{"compound": "tetragonal spinel zinc manganite", "experiment": "formation enthalpy -1337 kJ/mol (hetaerolite, 298.15 K)", "method": "vdW-DF3-opt2", "ΔE_f [eV atom⁻¹]": -1.8}